We ran DFT (r2SCAN) on the (010) surface of NiGa2 (Pmm2) (no spin) and found that its surface energy is 1.51 J/m². We ran DFT (r2SCAN) on a (221)-oriented surface of HfGa₂Al (P4/mmm) and found that its surface energy is 1.06 J/m².